Relaxed structures from a DFT study of Ni on Zr's site at the coherent twin boundary through the cations on (111) in ZrN (Fm-3m)

They can include metastable forms and reference structures, such as a clean host or a free molecule. Learned potentials proposed many of the starting structures, and made any amorphous part.

A guest at one site (N126NiZr125), relaxed in r2SCAN:
252
Lattice="9.7285 0 0 -4.8643 8.4252 0 0 0 37.2119" pbc="T T T"
Zr 1.617 0.933 1.271
Zr 4.869 0.933 1.271
Zr 8.107 0.932 1.275
Zr -0.009 3.75 1.267
Zr 6.495 3.75 1.267
Zr 3.243 3.75 1.271
Zr -1.621 6.543 1.267
Zr 1.625 6.555 1.275
Zr 4.861 6.555 1.275
N 0.014 1.882 2.598
N 3.243 1.872 2.565
N 6.472 1.882 2.598
N -1.621 4.681 2.609
N 1.62 4.664 2.598
N 4.866 4.664 2.598
N -3.228 7.496 2.598
N -0.015 7.496 2.598
N 3.243 7.489 2.592
Zr 3.243 0.001 3.922
Zr 1.622 2.808 3.922
Zr 4.863 2.808 3.922
Zr 8.107 2.796 3.915
Zr 0.011 5.623 3.915
Zr 3.243 5.634 3.878
Zr 6.475 5.623 3.915
Zr 1.636 8.416 3.878
Zr 4.849 8.416 3.878
N 1.548 0.894 5.218
N 4.938 0.894 5.218
N 3.243 3.829 5.218
N 8.107 0.942 5.264
N 0.011 3.738 5.268
N 6.475 3.738 5.268
N 1.616 6.55 5.264
N 4.87 6.55 5.264
N -1.621 6.565 5.268
Ni 3.243 1.872 5.752
Zr 3.243 7.489 6.546
Zr 0.064 1.883 6.605
Zr 6.422 1.883 6.605
Zr 1.644 4.62 6.605
Zr 4.842 4.62 6.605
Zr -1.621 4.681 6.585
Zr -3.202 7.539 6.605
Zr -0.041 7.539 6.605
N 0.008 0.004 7.85
N 6.478 0.004 7.85
N 8.107 2.794 7.84
N 0.013 5.624 7.84
N 3.243 5.608 7.85
N 6.473 5.624 7.84
N 1.56 2.844 7.905
N 4.925 2.844 7.905
N -1.621 8.355 7.905
Zr 8.107 0.925 9.246
Zr 1.646 0.95 9.224
Zr 4.839 0.95 9.224
Zr 3.243 3.716 9.224
Zr 1.631 6.558 9.246
Zr 4.855 6.558 9.246
Zr -0.021 3.757 9.279
Zr 6.507 3.757 9.279
Zr -1.621 6.528 9.279
N 0.003 0.002 10.658
N 6.483 0.002 10.658
N 1.615 2.812 10.661
N 4.871 2.812 10.661
N 8.107 2.802 10.659
N 0.006 5.62 10.659
N 3.243 5.614 10.658
N 6.48 5.62 10.659
N -1.621 8.418 10.661
Zr 0 1.869 11.918
Zr 3.243 1.872 11.927
Zr 6.486 1.869 11.918
Zr 1.625 4.682 11.918
Zr 4.861 4.682 11.918
Zr -3.246 7.491 11.918
Zr 0.003 7.491 11.918
Zr 3.243 7.489 11.939
Zr -1.621 4.681 11.955
N 1.621 0.936 13.239
N 4.865 0.936 13.239
N 8.107 0.937 13.239
N 0.005 3.742 13.239
N 3.243 3.745 13.239
N 6.481 3.742 13.239
N -1.621 6.558 13.239
N 1.62 6.552 13.239
N 4.865 6.552 13.239
Zr 0.002 0.001 14.594
Zr 6.483 0.001 14.594
Zr 1.617 2.811 14.592
Zr 4.868 2.811 14.592
Zr 8.107 2.804 14.596
Zr 0.004 5.619 14.596
Zr 3.243 5.614 14.594
Zr 6.482 5.619 14.596
Zr -1.621 8.42 14.592
N 0.001 1.872 15.912
N 3.243 1.872 15.906
N 6.485 1.872 15.912
N -1.621 4.681 15.908
N 1.622 4.68 15.912
N 4.863 4.68 15.912
N -3.242 7.49 15.912
N 0 7.49 15.912
N 3.243 7.489 15.908
Zr 1.621 0.936 17.223
Zr 4.864 0.936 17.223
Zr 8.107 0.938 17.223
Zr 0.001 3.744 17.223
Zr 3.243 3.745 17.223
Zr 6.485 3.744 17.223
Zr -1.621 6.554 17.223
Zr 1.62 6.552 17.223
Zr 4.866 6.552 17.223
N 3.243 0 18.552
N 6.487 -0.001 18.552
N 9.727 -0.001 18.552
N -1.621 2.809 18.553
N 1.622 2.808 18.552
N 4.864 2.808 18.552
N -3.242 5.617 18.553
N 0 5.617 18.553
N 3.243 5.618 18.552
Zr 0 1.872 19.881
Zr 3.243 1.872 19.879
Zr 6.485 1.872 19.881
Zr -1.621 4.681 19.88
Zr 1.622 4.681 19.881
Zr 4.864 4.681 19.881
Zr -3.243 7.489 19.881
Zr 0 7.489 19.881
Zr 3.243 7.489 19.88
N 1.622 0.936 21.193
N 4.864 0.936 21.193
N 8.107 0.936 21.192
N 0 3.745 21.192
N 3.243 3.744 21.193
N 6.486 3.745 21.192
N -1.621 6.553 21.192
N 1.621 6.553 21.192
N 4.864 6.553 21.192
Zr 3.243 0.001 22.513
Zr 6.487 -0.001 22.513
Zr 9.727 -0.001 22.513
Zr -1.621 2.81 22.514
Zr 1.622 2.808 22.513
Zr 4.863 2.808 22.513
Zr -3.242 5.616 22.514
Zr -0.001 5.616 22.514
Zr 3.243 5.618 22.513
N 0.001 1.872 23.865
N 3.243 1.872 23.866
N 6.485 1.872 23.865
N -1.621 4.681 23.865
N 1.622 4.68 23.865
N 4.863 4.68 23.865
N -3.243 7.49 23.865
N 0 7.49 23.865
N 3.243 7.489 23.866
Zr 1.622 0.936 25.173
Zr 4.864 0.936 25.173
Zr 8.107 0.936 25.171
Zr -0.001 3.745 25.171
Zr 3.243 3.744 25.173
Zr 6.487 3.745 25.171
Zr -1.621 6.552 25.171
Zr 1.621 6.553 25.171
Zr 4.864 6.553 25.171
N 0 0 26.453
N 3.243 0 26.454
N 6.486 0 26.453
N -1.621 2.808 26.454
N 1.621 2.809 26.454
N 4.865 2.809 26.454
N -3.243 5.617 26.454
N 0 5.617 26.454
N 3.243 5.617 26.453
Zr 0 1.872 27.855
Zr 3.243 1.872 27.856
Zr 6.485 1.872 27.855
Zr -1.621 4.681 27.856
Zr 1.622 4.68 27.855
Zr 4.864 4.68 27.855
Zr -3.243 7.49 27.855
Zr 0 7.49 27.855
Zr 3.243 7.489 27.856
N 0 0 29.256
N 3.243 0.001 29.258
N 6.486 0 29.256
N -1.621 2.808 29.258
N 1.622 2.808 29.258
N 4.863 2.808 29.258
N -3.243 5.617 29.258
N 0.001 5.617 29.258
N 3.243 5.617 29.256
Zr 1.62 0.935 30.536
Zr 4.866 0.935 30.536
Zr 8.107 0.935 30.533
Zr 0.001 3.744 30.531
Zr 3.243 3.747 30.536
Zr 6.485 3.744 30.531
Zr -1.621 6.554 30.531
Zr 1.622 6.553 30.533
Zr 4.863 6.553 30.533
N 0.001 1.876 31.845
N 3.243 1.872 31.839
N 6.485 1.876 31.845
N -1.621 4.681 31.844
N 1.619 4.678 31.845
N 4.867 4.678 31.845
N -3.239 7.488 31.845
N -0.004 7.488 31.845
N 3.243 7.489 31.845
Zr 3.243 0.005 33.199
Zr 6.487 -0.001 33.196
Zr 9.728 -0.001 33.196
Zr 1.626 2.806 33.199
Zr 4.86 2.806 33.199
Zr 8.107 2.803 33.199
Zr 0.005 5.619 33.199
Zr 3.243 5.618 33.196
Zr 6.481 5.619 33.199
N 1.618 0.934 34.516
N 4.867 0.934 34.516
N 8.107 0.937 34.518
N -0.003 3.747 34.511
N 3.243 3.748 34.516
N 6.489 3.747 34.511
N -1.621 6.549 34.511
N 1.621 6.553 34.518
N 4.865 6.553 34.518
Zr 0.001 1.877 35.828
Zr 3.243 1.872 35.831
Zr 6.485 1.877 35.828
Zr -1.621 4.681 35.836
Zr 1.617 4.678 35.828
Zr 4.868 4.678 35.828
Zr -3.238 7.487 35.828
Zr -0.005 7.487 35.828
Zr 3.243 7.489 35.818
N 3.243 5.619 37.147
N 1.623 8.424 37.147
N 4.863 8.424 37.147
N 3.243 0.001 37.162
N 1.622 2.808 37.162
N 4.863 2.808 37.162
N 8.107 2.802 37.155
N 0.006 5.62 37.155
N 6.48 5.62 37.155

A guest at one site (N126NiZr125), relaxed in r2SCAN:
252
Lattice="9.7285 0 0 -4.8643 8.4252 0 0 0 37.2119" pbc="T T T"
Zr 0 3.768 1.236
Zr -1.601 6.541 1.236
Zr 1.601 6.541 1.236
Zr 1.624 0.938 1.282
Zr 4.864 0.928 1.287
Zr 8.104 0.938 1.282
Zr 3.236 3.748 1.287
Zr 6.492 3.748 1.287
Zr 4.864 6.549 1.282
N 0 1.936 2.571
N 3.239 1.87 2.594
N 6.49 1.87 2.594
N -1.633 4.674 2.61
N 1.633 4.674 2.61
N 4.864 4.685 2.594
N -3.187 7.457 2.571
N 0 7.502 2.61
N 3.187 7.457 2.571
Ni 0 0 3.105
Zr 3.181 0.006 3.918
Zr 6.547 0.006 3.918
Zr 1.596 2.752 3.918
Zr 4.864 2.808 3.922
Zr 8.132 2.752 3.918
Zr 0 5.617 3.888
Zr 3.279 5.667 3.918
Zr 6.449 5.667 3.918
N 4.864 0.934 5.26
N 1.693 0.977 5.323
N 8.035 0.977 5.323
N 0 3.747 5.253
N 3.241 3.745 5.26
N 6.487 3.745 5.26
N 4.864 6.47 5.323
N -1.619 6.551 5.253
N 1.619 6.551 5.253
Zr 0 1.843 6.524
Zr -3.269 7.504 6.524
Zr 3.269 7.504 6.524
Zr 3.257 1.881 6.633
Zr 6.471 1.881 6.633
Zr -1.625 4.678 6.568
Zr 1.625 4.678 6.568
Zr 4.864 4.664 6.633
Zr 0 7.493 6.568
N 0 0 7.847
N -1.611 2.805 7.842
N 1.611 2.805 7.842
N -3.24 5.627 7.842
N 0 5.617 7.837
N 3.24 5.627 7.842
N -1.629 8.418 7.842
N 1.629 8.418 7.842
N 4.864 2.808 7.883
Zr 1.617 0.934 9.247
Zr 8.111 0.934 9.247
Zr 0 3.743 9.244
Zr -1.622 6.553 9.244
Zr 1.622 6.553 9.244
Zr 4.864 6.558 9.247
Zr 4.864 0.93 9.258
Zr 3.237 3.748 9.258
Zr 6.491 3.748 9.258
N 0 5.617 10.649
N 0 0 10.65
N 3.241 0.002 10.651
N 6.487 0.002 10.651
N 1.623 2.806 10.651
N 4.864 2.808 10.662
N 8.106 2.806 10.651
N 3.246 5.617 10.651
N 6.483 5.617 10.651
Zr 0 1.873 11.931
Zr 3.242 1.872 11.941
Zr 6.487 1.872 11.941
Zr -1.619 4.682 11.936
Zr 1.619 4.682 11.936
Zr 4.864 4.682 11.941
Zr -3.242 7.489 11.931
Zr 0 7.487 11.936
Zr 3.242 7.489 11.931
N 1.62 0.935 13.241
N 4.864 0.936 13.239
N 8.109 0.935 13.241
N 0 3.743 13.239
N 3.242 3.745 13.239
N 6.486 3.745 13.239
N -1.622 6.554 13.239
N 1.622 6.554 13.239
N 4.864 6.555 13.241
Zr 0 0 14.591
Zr 3.244 -0.001 14.592
Zr 6.484 -0.001 14.592
Zr -1.621 2.81 14.592
Zr 1.621 2.81 14.592
Zr 4.864 2.808 14.594
Zr -3.242 5.616 14.592
Zr 0 5.617 14.592
Zr 3.242 5.616 14.592
N 0 1.872 15.913
N 3.242 1.872 15.913
N 6.486 1.872 15.913
N -1.621 4.681 15.914
N 1.621 4.681 15.914
N 4.864 4.682 15.913
N -3.243 7.489 15.913
N 0 7.488 15.914
N 3.243 7.489 15.913
Zr 1.621 0.936 17.224
Zr 4.864 0.937 17.224
Zr 8.107 0.936 17.224
Zr 0 3.744 17.225
Zr 3.243 3.744 17.224
Zr 6.485 3.744 17.224
Zr -1.622 6.553 17.225
Zr 1.622 6.553 17.225
Zr 4.864 6.553 17.224
N 0 0 18.553
N 3.243 0 18.553
N 6.485 0 18.553
N -1.622 2.809 18.553
N 1.622 2.809 18.553
N 4.864 2.808 18.555
N -3.243 5.616 18.553
N 0 5.617 18.552
N 3.243 5.616 18.553
Zr 0 1.873 19.882
Zr 3.242 1.872 19.882
Zr 6.486 1.872 19.882
Zr -1.62 4.681 19.882
Zr 1.62 4.681 19.882
Zr 4.864 4.681 19.882
Zr -3.243 7.489 19.882
Zr 0 7.488 19.882
Zr 3.243 7.489 19.882
N 1.621 0.936 21.193
N 4.864 0.936 21.192
N 8.107 0.936 21.193
N 0 3.744 21.194
N 3.243 3.744 21.192
N 6.486 3.744 21.192
N -1.622 6.553 21.194
N 1.622 6.553 21.194
N 4.864 6.553 21.193
Zr 0 0 22.514
Zr 3.243 0.001 22.514
Zr 6.485 0.001 22.514
Zr 1.622 2.808 22.514
Zr 4.864 2.808 22.516
Zr 8.106 2.808 22.514
Zr 0 5.617 22.513
Zr 3.243 5.616 22.514
Zr 6.485 5.616 22.514
N 0 1.872 23.866
N 3.242 1.872 23.866
N 6.486 1.872 23.866
N -1.621 4.681 23.865
N 1.621 4.681 23.865
N 4.864 4.681 23.866
N -3.243 7.489 23.866
N 0 7.488 23.865
N 3.243 7.489 23.866
Zr 1.622 0.936 25.173
Zr 4.864 0.937 25.172
Zr 8.107 0.936 25.173
Zr 0 3.745 25.172
Zr 3.243 3.744 25.172
Zr 6.485 3.744 25.172
Zr -1.621 6.553 25.172
Zr 1.621 6.553 25.172
Zr 4.864 6.553 25.173
N 0 0 26.451
N 3.242 -0.001 26.453
N 6.486 -0.001 26.453
N -1.621 2.808 26.453
N 1.621 2.808 26.453
N 4.864 2.808 26.454
N -3.243 5.618 26.453
N 0 5.617 26.455
N 3.243 5.618 26.453
Zr 0 1.873 27.855
Zr 3.244 1.873 27.854
Zr 6.485 1.873 27.854
Zr -1.622 4.68 27.855
Zr 1.622 4.68 27.855
Zr 4.864 4.68 27.854
Zr -3.243 7.489 27.855
Zr 0 7.489 27.855
Zr 3.243 7.489 27.855
N 0 0 29.253
N 3.242 0.002 29.257
N 6.487 0.002 29.257
N 1.622 2.807 29.257
N 4.864 2.808 29.258
N 8.106 2.807 29.257
N 0 5.617 29.261
N 3.245 5.617 29.257
N 6.484 5.617 29.257
Zr 1.619 0.935 30.534
Zr 4.864 0.935 30.535
Zr 8.109 0.935 30.534
Zr 0 3.744 30.529
Zr 3.242 3.745 30.535
Zr 6.486 3.745 30.535
Zr -1.622 6.553 30.529
Zr 1.622 6.553 30.529
Zr 4.864 6.555 30.534
N 0 1.878 31.844
N 3.246 1.874 31.839
N 6.482 1.874 31.839
N -1.622 4.681 31.844
N 1.622 4.681 31.844
N 4.864 4.677 31.839
N -3.238 7.486 31.844
N 0 7.489 31.844
N 3.238 7.486 31.844
Zr 0 0 33.195
Zr 3.241 0.007 33.197
Zr 6.487 0.007 33.197
Zr 1.626 2.804 33.197
Zr 4.864 2.808 33.202
Zr 8.102 2.804 33.197
Zr 0 5.617 33.193
Zr 3.249 5.615 33.197
Zr 6.479 5.615 33.197
N 1.619 0.935 34.519
N 4.864 0.928 34.513
N 8.11 0.935 34.519
N 0 3.745 34.505
N 3.236 3.748 34.513
N 6.492 3.748 34.513
N -1.621 6.553 34.505
N 1.621 6.553 34.505
N 4.864 6.556 34.519
Zr 0 1.877 35.82
Zr 3.25 1.876 35.823
Zr 6.479 1.876 35.823
Zr -1.616 4.684 35.831
Zr 1.616 4.684 35.831
Zr 4.864 4.672 35.823
Zr -3.239 7.487 35.82
Zr 0 7.483 35.831
Zr 3.239 7.487 35.82
N 0 0 37.129
N 0 5.617 37.149
N 3.232 0.008 37.162
N 6.497 0.008 37.162
N 1.623 2.795 37.162
N 4.864 2.808 37.171
N 8.106 2.795 37.162
N 3.255 5.623 37.162
N 6.473 5.623 37.162

A guest at one site (N126NiZr125, net moment 0.5 μB), relaxed in r2SCAN:
252
Lattice="9.7285 0 0 -4.8643 8.4252 0 0 0 37.2119" pbc="T T T"
Zr 1.621 0.936 1.272
Zr 4.864 0.94 1.279
Zr 8.108 0.94 1.279
Zr -0.003 3.742 1.279
Zr 3.246 3.742 1.279
Zr 6.486 3.745 1.274
Zr -1.625 6.551 1.279
Zr 1.621 6.553 1.261
Zr 4.868 6.551 1.279
N 0.002 1.871 2.599
N 3.241 1.871 2.599
N 6.486 1.871 2.591
N -1.62 4.681 2.591
N 1.621 4.676 2.584
N 4.863 4.681 2.591
N -3.243 7.491 2.599
N -0.004 7.491 2.584
N 3.247 7.491 2.584
Zr 0.006 0.004 3.924
Zr 3.237 0.004 3.924
Zr 1.621 2.801 3.924
Zr 4.872 2.813 3.916
Zr 8.1 2.813 3.916
Zr 0.006 5.62 3.908
Zr 3.237 5.62 3.908
Zr 6.486 5.608 3.916
Zr 1.621 8.418 3.908
N 1.621 6.553 5.219
N 1.621 0.936 5.28
N 4.853 0.946 5.264
N 8.119 0.946 5.264
N -0.003 3.729 5.264
N 3.246 3.729 5.264
N 6.486 3.745 5.268
N -1.636 6.558 5.264
N 4.879 6.558 5.264
Zr 1.621 4.713 6.537
Zr 0.028 7.473 6.537
Zr 3.215 7.473 6.537
Zr 0.028 1.856 6.62
Zr 3.215 1.856 6.62
Zr 6.486 1.872 6.568
Zr -1.621 4.681 6.568
Zr 4.864 4.681 6.568
Zr -3.243 7.522 6.62
N 1.621 2.888 7.819
N -1.553 8.386 7.819
N 4.796 8.386 7.819
N 6.486 0.002 7.851
N -1.602 2.797 7.861
N 4.845 2.797 7.861
N -3.243 5.639 7.861
N -0.001 5.616 7.851
N 3.244 5.616 7.851
Ni 1.621 0.936 9.247
Zr 4.846 0.905 9.247
Zr 8.125 0.905 9.247
Zr 0.036 3.744 9.247
Zr 3.207 3.744 9.247
Zr 6.486 3.745 9.247
Zr -1.604 6.584 9.247
Zr 1.621 6.553 9.247
Zr 4.846 6.584 9.247
N 6.486 0.002 10.643
N -1.602 2.797 10.633
N 4.845 2.797 10.633
N -3.243 5.639 10.633
N -0.001 5.616 10.643
N 3.244 5.616 10.643
N 1.621 2.888 10.675
N -1.553 8.386 10.675
N 4.796 8.386 10.675
Zr 0.028 1.856 11.874
Zr 3.215 1.856 11.874
Zr 6.486 1.872 11.926
Zr -1.621 4.681 11.926
Zr 4.864 4.681 11.926
Zr -3.243 7.522 11.874
Zr 1.621 4.713 11.956
Zr 0.028 7.473 11.956
Zr 3.215 7.473 11.956
N 1.621 0.936 13.214
N 4.853 0.946 13.23
N 8.119 0.946 13.23
N -0.003 3.729 13.23
N 3.246 3.729 13.23
N 6.486 3.745 13.226
N -1.636 6.558 13.23
N 4.879 6.558 13.23
N 1.621 6.553 13.275
Zr 0.006 0.004 14.57
Zr 3.237 0.004 14.57
Zr 1.621 2.801 14.57
Zr 4.872 2.813 14.578
Zr 8.1 2.813 14.578
Zr 0.006 5.62 14.586
Zr 3.237 5.62 14.586
Zr 6.486 5.608 14.578
Zr 1.621 8.418 14.586
N 0.002 1.871 15.895
N 3.241 1.871 15.895
N 6.486 1.871 15.903
N -1.62 4.681 15.903
N 1.621 4.676 15.909
N 4.863 4.681 15.903
N -3.243 7.491 15.895
N -0.004 7.491 15.909
N 3.247 7.491 15.909
Zr 1.621 0.936 17.222
Zr 4.864 0.94 17.215
Zr 8.108 0.94 17.215
Zr -0.003 3.742 17.215
Zr 3.246 3.742 17.215
Zr 6.486 3.745 17.22
Zr -1.625 6.551 17.215
Zr 1.621 6.553 17.233
Zr 4.868 6.551 17.215
N 6.486 0.001 18.544
N -1.621 2.808 18.548
N 1.621 2.811 18.543
N 4.864 2.808 18.548
N -3.243 5.617 18.548
N -0.001 5.616 18.544
N 3.244 5.616 18.544
N -1.62 8.424 18.543
N 4.862 8.424 18.543
Zr 0.001 1.872 19.873
Zr 3.242 1.872 19.873
Zr 6.486 1.869 19.873
Zr -1.619 4.682 19.873
Zr 1.621 4.68 19.875
Zr 4.862 4.682 19.873
Zr -3.243 7.49 19.873
Zr -0.001 7.489 19.875
Zr 3.244 7.489 19.875
N 1.621 0.936 21.19
N 4.863 0.937 21.188
N 8.108 0.937 21.188
N 0 3.743 21.188
N 3.243 3.743 21.188
N 6.486 3.745 21.185
N -1.623 6.553 21.188
N 1.621 6.553 21.187
N 4.866 6.553 21.188
Zr 6.486 0 22.51
Zr -1.622 2.809 22.51
Zr 1.621 2.81 22.508
Zr 4.865 2.809 22.51
Zr -3.243 5.616 22.51
Zr 0 5.617 22.51
Zr 3.243 5.617 22.51
Zr -1.62 8.424 22.508
Zr 4.863 8.424 22.508
N 0.001 1.872 23.861
N 3.242 1.872 23.861
N 6.486 1.872 23.861
N -1.621 4.681 23.861
N 1.621 4.679 23.863
N 4.864 4.681 23.861
N -3.243 7.49 23.861
N -0.001 7.49 23.863
N 3.244 7.49 23.863
Zr 1.621 0.936 25.172
Zr 4.865 0.936 25.171
Zr 8.106 0.936 25.171
Zr -0.001 3.745 25.171
Zr 3.243 3.745 25.171
Zr 6.486 3.745 25.167
Zr -1.621 6.552 25.171
Zr 1.621 6.553 25.168
Zr 4.864 6.552 25.171
N 0 0 26.45
N 3.243 0 26.45
N 1.621 2.809 26.45
N 6.486 0 26.451
N -1.622 2.809 26.451
N 4.865 2.809 26.451
N -3.243 5.616 26.451
N 0 5.617 26.451
N 3.243 5.617 26.451
Zr 0 1.873 27.853
Zr 3.243 1.873 27.853
Zr 6.486 1.872 27.853
Zr -1.621 4.681 27.853
Zr 1.621 4.681 27.853
Zr 4.864 4.681 27.853
Zr -3.243 7.489 27.853
Zr 0 7.489 27.853
Zr 3.242 7.489 27.853
N 0 0 29.256
N 3.243 0 29.256
N 6.486 0 29.255
N -1.622 2.809 29.255
N 1.621 2.809 29.256
N 4.865 2.809 29.255
N -3.243 5.616 29.255
N 0 5.617 29.255
N 3.243 5.617 29.255
Zr 1.621 0.936 30.534
Zr 4.865 0.936 30.535
Zr 8.106 0.936 30.535
Zr -0.001 3.745 30.535
Zr 3.243 3.745 30.535
Zr 6.486 3.745 30.539
Zr -1.621 6.552 30.535
Zr 1.621 6.553 30.538
Zr 4.864 6.552 30.535
N 0.001 1.872 31.845
N 3.242 1.872 31.845
N 6.486 1.872 31.845
N -1.621 4.681 31.845
N 1.621 4.679 31.843
N 4.864 4.681 31.845
N -3.243 7.49 31.845
N -0.001 7.49 31.843
N 3.244 7.49 31.843
Zr 6.486 0 33.196
Zr -1.622 2.809 33.196
Zr 1.621 2.81 33.197
Zr 4.865 2.809 33.196
Zr -3.243 5.616 33.196
Zr 0 5.617 33.196
Zr 3.243 5.617 33.196
Zr -1.62 8.424 33.197
Zr 4.863 8.424 33.197
N 1.621 0.936 34.516
N 4.863 0.937 34.517
N 8.108 0.937 34.517
N 0 3.743 34.517
N 3.243 3.743 34.517
N 6.486 3.745 34.521
N -1.623 6.553 34.517
N 1.621 6.553 34.518
N 4.866 6.553 34.517
Zr 0.001 1.872 35.832
Zr 3.242 1.872 35.832
Zr 6.486 1.869 35.833
Zr -1.619 4.682 35.833
Zr 1.621 4.68 35.83
Zr 4.862 4.682 35.833
Zr -3.243 7.49 35.832
Zr -0.001 7.489 35.83
Zr 3.244 7.489 35.83
N 6.486 0.001 37.162
N -1.621 2.808 37.158
N 1.621 2.811 37.162
N 4.864 2.808 37.158
N -3.243 5.617 37.158
N -0.001 5.616 37.162
N 3.244 5.616 37.162
N -1.62 8.424 37.162
N 4.862 8.424 37.162
